DFT results

crystal	symmetry	method	remark	result	measured
tetragonal InGaSb2(100) [zincblende (110)] with a rhombohedral LaAlO3(10-14) overlayer	-	r2SCAN+rVV10	-	work of separation 0.751 J/m²; shortest distance across 1.93 Å; interface dipole -1.01 eV	-
NaCaSi2	Cmcm	r2SCAN+rVV10	-	work of adhesion to MgO(001) by r2SCAN+rVV10 0.32 J/m²; energy of the interface with MgO(001) by r2SCAN+rVV10 1.37 J/m²; wetting ratio with MgO(001) by r2SCAN+rVV10 0.37	-
Al0.125Ga0.875As0.875P0.125/GaAs interface, strained to GaAs (110)	-	HSE06+SOC	-	electron barrier from the first layer into the second -0.106 eV; hole barrier from the first layer into the second -0.108 eV; calculated first layer's gap 1.52 eV; calculated second layer's gap 1.30 eV	-
KTaO3/Pb0.5Ca0.5SnO3 interface, strained to Pb0.5Ca0.5SnO3 (001)	-	a dielectric-dependent hybrid+SOC	this method failed a lab check: barrier for electrons	electron barrier from the first layer into the second 0.333 eV	-
Pnma SrNbO3(100) on F-43m CdTe(110)	-	r2SCAN+rVV10	-	shortest distance across 2.83 Å; interface dipole -2.31 eV	-
tetragonal BiOF(001) with a tetragonal MgGeAs2(001) overlayer	-	r2SCAN+rVV10	-	work of separation 0.717 J/m²; shortest distance across 1.93 Å; interface dipole 0.771 eV	-
hexagonal ZnS(10-10) [4H polytype] with a rhombohedral Bi3Se4(0001) overlayer, fit 3	-	r2SCAN+rVV10	-	shortest distance across 2.63 Å; interface dipole -0.647 eV	-
tetragonal MgF2(110) covered by orthorhombic BaGeO3(001), fit 2	-	r2SCAN+rVV10 with HSE06 band edges	-	valence offset (film less substrate) 3.03 eV; conduction offset (film less substrate) -1.10 eV	-
P4/mmm TiAl(110) on C2/m As2Te3(100)	-	r2SCAN+rVV10	this method failed a lab check: work of separation	work of separation 2.04 J/m²	-
Fm-3m Rh(111) on Cm B4C(010)	-	r2SCAN+rVV10	this method failed a lab check: work of separation	work of separation 4.45 J/m²	-
cubic BaSnO3(100) with a rhombohedral Tl2O(0001) overlayer	-	r2SCAN+rVV10	-	work of separation 0.710 J/m²; shortest distance across 2.69 Å; interface dipole -0.239 eV	-
tetragonal FePt(001)/rhombohedral YOF(0001) stack	-	r2SCAN+rVV10 with HSE06 band edges	this method failed a lab check: a barrier's change between two metals on one substrate	electron barrier 2.49 eV; hole barrier 4.17 eV	-
tetragonal NbRu(101)/tetragonal PbF4(001) stack	-	r2SCAN+rVV10 with HSE06 band edges	this method failed a lab check: a barrier's change between two metals on one substrate	electron barrier -0.0513 eV; hole barrier 3.81 eV	-
hexagonal Ru(0001)/cubic GaAs(110) stack, fit 3	-	r2SCAN+rVV10 with HSE06 band edges	this method failed a lab check: a barrier's change between two metals on one substrate	electron barrier 0.330 eV; hole barrier 0.976 eV	Ru on GaAs: Schottky barrier for electrons 0.87 eV (300 K, n-type, highest reported value)
tetragonal ThOSe(001) with a cubic BaZrO3(100) overlayer	-	r2SCAN+rVV10	-	work of separation 0.614 J/m²; shortest distance across 2.99 Å; interface dipole 0.399 eV	-
Cmcm SnSe(111) on P63/mmc MoSe2(0001), fit 2	-	r2SCAN+rVV10	-	work of separation 0.389 J/m²; shortest distance across 3.23 Å	-
I4/mmm In(001) on P-62m Pd2Ge(10-11), fit 2	-	r2SCAN+rVV10	-	work of separation 2.23 J/m²; shortest distance across 2.69 Å; contact potential -0.431 eV	-
Pnma ScAlO3(100) on Fm-3m CaO(100)	-	r2SCAN+rVV10	-	work of separation 0.997 J/m²; shortest distance across 2.01 Å; interface dipole 1.40 eV	-
cubic TaN(100) with a cubic YP(100) overlayer, fit 2	-	r2SCAN+rVV10	-	work of separation 1.41 J/m²; shortest distance across 2.37 Å; contact potential 0.979 eV	-
monolayer MoSTe stacked on monolayer antimonene	-	r2SCAN+rVV10 with HSE06 band edges	-	electron barrier from the lower sheet into the upper 0.0708 eV	-
tetragonal BaAl2Te4(100) with a TiSi2(001) [Cmcm] overlayer	-	r2SCAN+rVV10	-	shortest distance across 2.85 Å; interface dipole 0.372 eV	-
Co(0001) on top of SnO2(101)	-	r2SCAN+rVV10	this method failed a lab check: a work of adhesion's change between two substrates	work of separation 2.38 J/m²; work of adhesion (at most twice the metal's surface energy) 2.38 J/m²; contact angle 93.9 degrees	-
cubic Ag(100)/tetragonal LaOBr(001) stack, fit 2	-	r2SCAN+rVV10 with HSE06 band edges	this method failed a lab check: a barrier's change between two metals on one substrate	electron barrier 1.09 eV; hole barrier 3.94 eV	-
P63/mmc Ru(0001) on P63/mmc MoTe2(0001)	-	r2SCAN+rVV10 with HSE06 band edges	this method failed a lab check: a barrier's change between two metals on one substrate	electron barrier 0.466 eV; hole barrier 0.743 eV	-